DFT results

* bare (110) face of molybdenum, methoxytrimethylsilane adsorbed, cell footprint 1.12 nm²: r2SCAN+rVV10 molecular adsorption energy (negative if bound) -1.05 eV